When Ta2FeGa3 [No. 194] is calculated with r2SCAN, the bare plasma frequency ωpl is 2.45 eV, the rms Fermi velocity ⟨v_F²⟩^(1/2) is 3.43 ×10⁵ m/s, the electrical resistivity times electron MFP is 30.0 ×10⁻¹⁶ Ω m², the ħω_p,min is 2.42 eV, the Drude plasma energy (maximum over directions) is 2.50 eV and the electrical resistivity times electron mean free path (ρ·λ) for transport along the best axis is 28.3 ×10⁻¹⁶ Ω m². We ran r²SCAN+rVV10 shifted to the HSE06 gap on C2H3AgN6O2 [P21/c] and found that its n (E ∥ c, λ = 589 nm) is 1.64, its refractive index n at 589 nm for polarisation normal to (100) is 2.00 and its b-axis refractive index at 589 nm is 2.15. When Ca3(BO3)2 [Pnnm] is calculated with r²SCAN with spin–orbit coupling, the valence-band spin splitting is 0.00 meV, the valence-band spin-splitting coefficient α is 0.00 eV Å, the conduction-band spin splitting is 0.00 meV and the spin-splitting strength α in the conduction band is 0.00 eV Å. We ran r2SCAN on Na2BaTi2Si4O14 [Ima2] and found that its ∂Eg/∂p is 13.3 meV/GPa, its calculated hydrostatic deformation potential of the gap (dE_g/dlnV) is -1.18 eV, its calculated logarithmic volume derivative of the minimum direct bandgap is -1.41 eV and its bulk modulus B is 88.6 GPa. When CsLaTe2 [No. 166] is calculated with r²SCAN+rVV10, the mean atomic volume is 42.9 A^3/atom. Experiment gives SrTe (Fm-3m) a bulk modulus of 40 GPa. When rock-salt SrTe [Fm-3m] is calculated with r²SCAN+rVV10, the ∂Eg/∂p is -69.1 meV/GPa, the calculated hydrostatic deformation potential of the gap (dE_g/dlnV) is 2.53 eV, the calculated logarithmic volume derivative of the minimum direct bandgap is 1.82 eV and the bulk modulus B is 36.7 GPa. When Tl3La2NdSe6 [C2/m] is calculated with r²SCAN+rVV10, the energy separation ΔE to the next valence band is 0.99 eV. When Sr3Ru2Ge7 [No. 65] is calculated with r2SCAN, the Sr 4d projected DOS at the Fermi level (states/eV per Sr atom) is 0.32, the Ru 4d projected DOS at the Fermi level (states/eV per Ru atom) is 0.75, the Ge 4s projected DOS at the Fermi level (states/eV per Ge atom) is 0.065 and the Ge 4p projected DOS at the Fermi level (states/eV per Ge atom) is 0.38. When LiBaLaTeO6 [F-43m] is calculated with r2SCAN, the minimum tellurium–oxygen bond distance d_min is 1.92 angstrom, the minimum lithium–oxygen bond distance d_min is 2.08 angstrom, the minimum barium–oxygen bond distance d_min is 2.83 angstrom and the minimum lanthanum–oxygen bond distance d_min is 2.83 angstrom. We ran r2SCAN on Hf2PtAu [No. 11] and found that its enthalpy of formation is -0.88 eV/atom. When CsHgRuBr6 [No. 5] is calculated with r²SCAN+rVV10, the avg. spin mag. moment per Ru (own + induced) is 1 μB. When Cs6InS4 [P63mc] is calculated with r²SCAN+rVV10, the number of interstitial electrons per formula unit is 0.27. We ran r2SCAN on MgV3O9 [No. 15] and found that its saturation magnetization is 0.056 T. When CaV2O6 (calcium metavanadate) [No. 12] is calculated with r2SCAN, the average net Bader charge per Ca atom is 1.66 e, the average net Bader charge per V atom is 2.31 e and the average net Bader charge per O atom is -1.05 e. We ran r²SCAN+rVV10 on C24H20AsI [No. 82] and found that its minimum carbon–hydrogen bond distance d_min is 1.08 angstrom, its shortest C–C bond length is 1.39 angstrom, its minimum carbon–arsenic bond distance d_min is 1.91 angstrom and its minimum hydrogen–iodine bond distance d_min is 3.42 angstrom. We ran r2SCAN on TaFe4 [I4/m] and found that its real part ε1 of the complex permittivity for 633 nm light is 5.1 and its ε″(633 nm) is 23. When SrZn2As2 [No. 139] is calculated with r2SCAN, the C11 is 139 GPa, the C12 is 12.2 GPa, the C13 is 24.8 GPa, the C33 is 109 GPa, the C44 is 5.2 GPa and the C66 is 14.1 GPa. We ran r2SCAN on Ca2LaGe4 [Immm] and found that its unscreened Drude plasma energy is 3.58 eV, its smallest principal Drude plasma energy ħω_p is 2.88 eV, its first (lowest) plasmon energy is 13.67 eV, its solar absorptivity of the opaque material is 52 %, its daylight transmittance of a 10 nm film is 36 % and its spectral extent of optical hyperbolicity is 0.00 eV. When CdAu2Br4 [No. 121] is calculated with r²SCAN+rVV10, the electron DOS mass mde is 0.21 m₀, the effective DOS Nc (T = 300 K) is 2.4e+18 per cm³, the energy separation to the next conduction band is 2.69 eV, the hole effective mass is 1.4 m₀, the DOS effective mass m*_DOS (holes) is 2.2 m₀ and the effective density of states for holes at T = 300 K is 8.2e+19 per cm³. When Rb2MnO4 (rubidium manganate(VI)) [No. 62] is calculated with r²SCAN+U, the electric field gradient Vzz at Mn is 9.85 ×10²¹ V/m², the (Vxx − Vyy)/Vzz at the Mn site is 0.02, the magnitude of CQ(Mn) is 78.6 MHz and the highest-frequency Mn NQR line is 23.6 MHz. We ran r²SCAN+rVV10 on CeEuCuTeSe2 [Cmcm] and found that its net spin moment is 1.33 μ_B/atom. When Sc2RhPdAl4 [No. 38] is calculated with r2SCAN, the electronic density of states at the Fermi level N(EF) is 0.57 per eV per atom. We ran r2SCAN on CaFeSi3 [No. 107] and found that its largest sphere-integrated spin magnetic moment is 0.87 μB. We ran r²SCAN+rVV10 on AuMo6Se6 [No. 12] and found that its 400–700 nm absorption cross section per volume of a sphere in water in the small-particle limit is 6.1 μm²/μm³ and its 700–1350 nm absorption cross section per volume of a sphere in water in the small-particle limit is 1.7 μm²/μm³. We ran r2SCAN on Nb2VFe5B2 [No. 127] and found that its C11 is 414 GPa, its C12 is 122 GPa, its C13 is 108 GPa, its C33 is 227 GPa, its C44 is 154 GPa and its C66 is 166 GPa. We ran r2SCAN on ZrCu2Si2 [I4/mmm] and found that its shortest Si–Si bond length is 2.28 angstrom, its minimum copper–silicon bond distance d_min is 2.34 angstrom and its minimum zirconium–silicon bond distance d_min is 2.88 angstrom. We ran r2SCAN on Sc4Ga2O [No. 11] and found that its bare plasma frequency ωpl is 1.59 eV, its rms Fermi velocity ⟨v_F²⟩^(1/2) is 2.52 ×10⁵ m/s, its electrical resistivity times electron MFP is 53.1 ×10⁻¹⁶ Ω m², its ħω_p,min is 0.98 eV, its Drude plasma energy (maximum over directions) is 2.09 eV and its electrical resistivity times electron mean free path (ρ·λ) for transport along the best axis is 35.7 ×10⁻¹⁶ Ω m². When MgZr2Ge2 [No. 127] is calculated with r2SCAN, the average interband ε₂ between 800 and 2500 nm is 30. When KCuTiSeS2 [P21/m] is calculated with HSE06, the calculated E_gap is 0.53 eV. When Ca2Mg2Zn15 [No. 166] is calculated with r2SCAN, the Im ε_inter at ħω = 0.5 eV is 146, the Im ε_inter at ħω = 0.75 eV is 61, the Im ε_inter at ħω = 1 eV is 36, the Im ε_inter at ħω = 1.25 eV is 29, the Im ε_inter at ħω = 1.5 eV is 36 and the Im ε_inter at ħω = 2 eV is 31. When Ca11Fe2N10 [Cm] is calculated with r2SCAN, the C44 is 27.5 GPa, the C55 is 16.9 GPa, the C66 is 31.0 GPa, the C15 is -8.2 GPa, the C25 is -5.5 GPa and the C35 is -3.7 GPa. When HfZr2Ni3PdAs4 [Pm] is calculated with r2SCAN, the 5d-projected electron count per Hf site in the occupied bands is 3.2, the centre of gravity of the occupied Hf 5d states with respect to the Fermi energy is -3.23 eV, the 4d-projected electron count per Zr site in the occupied bands is 3.1, the centre of gravity of the occupied Zr 4d states with respect to the Fermi energy is -3.02 eV, the 3d-projected electron count per Ni site in the occupied bands is 8.9 and the centre of gravity of the occupied Ni 3d states with respect to the Fermi energy is -2.13 eV.